At the HSE06 on r2SCAN geometries level, an O atom (bonded to 4 Zn; 3.79 Å from the defect) at an O vacancy (charge 0; the missing O was bonded to 1 In and 3 Zn; nearest metals Zn at 1.6 Å, In at 1.6 Å, Zn at 2.2 Å, Zn at 2.8 Å and In at 3.3 Å) in non-crystalline In-Zn oxide of metal composition In:Zn = 1:2 (remark: such values missed their lab check; a learned potential made the glass; it may ionize in a larger cell) shows a ¹⁷O C_Q of 1.91 MHz.

At the r2SCAN+rVV10 level, an unsupported 6-cation-layer HfO2 (001) slab cleaved from the monoclinic P21/c phase (2×1 cell, bare, doped with 1 Zr for Hf per 53 Å² cell, dopants in the middle layers) (remark: not checked against measurements) shows an average effective coordination number (ECN) of zirconium atoms of 6.6, a mean zirconium bond length ⟨d⟩ of 2.133 Å, a mean net atomic charge of Zr from Bader analysis of 2.67 e and an average bond vector change in regions remote from the dopants of 0.00 Å.

At the HSE06 level, a nearest-neighbor Cu_i–Hf_Si pair in alpha-quartz SiO2 (charge 0, spin 1/2, about C1 symmetry, nucleus: O with 1 Si at 1.59 Å and 1 Hf at 1.98 Å, 2.56 Å from the atom with the most spin) (remark: this charge is never the stable one) shows an isotropic hyperfine parameter a for ¹⁷O of -45.1 MHz, a uniaxial hyperfine constant b of the oxygen-17 nucleus (A∥ = a + 2b) of -14.4 MHz, a ¹⁷O C_Q of -2.71 MHz, an asymmetry parameter η of 0.33, a N↑ − N↓ in the atom's Voronoi cell of 0.103 electrons and a local s-channel spin population (PAW-sphere projection) of 0.005 electrons.

At the r2SCAN+rVV10 level, a Rh_Al center in ordered Ga0.5Al0.5Sb in P-4m2, no. 115 (an ordered alloy) (remark: this charge state isn't settled) shows a Bader charge of the Rh atom in charge state 0 of -0.47 e, a Bader charge of the Rh atom in charge state -1 of -0.50 e and a Bader charge of the Rh atom in charge state -2 of -0.50 e.

According to RPBE//rev-vdW-DF2, the reaction cyclo[CH2CH2CH2CHCHCH]* → chd* + H* on Al/Ru-terminated RuAl(110) (chd: 1,3-cyclohexadiene) has a transition-state energy relative to the adsorbed reactant of 0.26 eV.

At the RPBE-D3//r2SCAN+rVV10 level, GaEt3 adsorbed on fluorinated rutile TiO2(110), with 5.2 terminal F and 5.2 bridging F per nm² (coverage 0.87 per nm², reacted: split into GaC4H10 (on F) and C2H5 (on F), 1 Ga-C bond opened) (remark: not checked against measurements; a self-trapped state could be lower; the gap nearly closes, so it's sensitive to the cell and method; depends on the slab's thickness; the surface is metastable, as it has a lower form) shows an energy of reactive adsorption from the gas phase, negative for exothermic adsorption of -2.00 eV.

At the HSE06 on r2SCAN+rVV10 geometries level, t-phase ZrO2 (space group P42/nmc) with 6.25 cation% Al and 6.25 cation% Ta (clamped to the polar phase's (001) plane at -2% biaxial strain, in its own lowest orientation, one quasi-random Zr28Al2Ta2O64 cell) (remark: not checked against measurements) shows a highest occupied level relative to that of the polar Pca2_1 film, aligned at the anions of -0.08 eV and a ΔE_CBM vs polar Pca21 film (anion alignment) of 0.02 eV.

At the HSE06 + transition-state theory with a kT/h prefactor level, a trivalent germanium center back-bonded to three silicon atoms near the SiO2/Si0.75Ge0.25(001) interface (relaxed Si0.75Ge0.25) (0.5 Å into the Si0.75Ge0.25 from interface 2, total charge 0, reaction: Ge• + H2O → Ge-OH + H) (remark: one path at one site in one model; the released atom ends up bonded, not free; not checked against measurements) shows a common logarithm of the forward rate coefficient in s⁻¹, with zero-point correction, at 125 °C of -8.7 and a common logarithm of the forward rate coefficient in s⁻¹, with zero-point correction, at 400 °C of 0.4.